Computed values

| Compound | System | Functional | Remark | Bond length Zn-O [Å] | Shortest bond length Zn-F [Å] | Longest bond length Zn-F [Å] | Bond length Zn-Cl (to the adsorbate) [Å] |
|---|---|---|---|---|---|---|---|
| fluorinated w-ZnO(10-10), 11.9 F nm⁻² | surface Zn atom (bonded to O and 2 F, and to Cl of the adsorbate; 0.1 Å below the adsorbate-free surface's top heavy atom) beside reacted TaCl5 (split into Cl4Ta (on F, O and Zn) and Cl (on Zn)), coverage 0.75 per nm² | r2SCAN+rVV10 | the surface is metastable, as it has a lower form; other products may be lower | 1.89 | 1.92 | 2.08 | 2.25 |